First-principles data

HISS gives In on Hf's site near the interface of amorphous HfO2 on amorphous InGa3Zn2O8 (0.4 Å into the amorphous HfO2 from interface 1, at a site bonded to 6 O) (remark: one site in one model; shallow levels aren't counted) an equilibrium trap charge state with E$_F$ at E$_v$ of a-InGa$_3$Zn$_2$O$_8$ of 1 e and a stable charge q with the Fermi energy at the amorphous InGa$_3$Zn$_2$O$_8$ conduction-band edge of -1 e.